First-principles data

With r²SCAN, we obtain for the (001) surface of La3Cu4Si4 (Immm) a surface formation energy of 0.49 J m-2.

With r²SCAN, we obtain for the (110) surface of Mg15BeSnSi15As32 (P1) a surface formation energy of 0.73 J m-2.

With r²SCAN, we obtain for Sm₂Pr₃Ge₃(1 0 1) surface (#83) a surface formation energy of 0.93 J m-2.

With r²SCAN, we obtain for the (110) surface of MgNiIr5CdB2 (P42/mnm) a surface formation energy of 1.99 J m-2.

With r²SCAN, we obtain for Na₂S·5H₂O(1 1 1) surface (#63) (remark: may be polar) a surface formation energy of 0.41 J m-2.

With r²SCAN, we obtain for GaIn₁₂Ag₅Zr₃₀(1 1 2) surface (#97) a surface formation energy of 1.61 J m-2.

With r²SCAN, we obtain for tricalcium tungstate(1 1 1) surface (#14) a surface formation energy of 1.20 J m-2.

With r²SCAN+rVV10, we obtain for Al₂MgTe₄(1 1 1) surface (#39) a surface formation energy of 0.49 J m-2.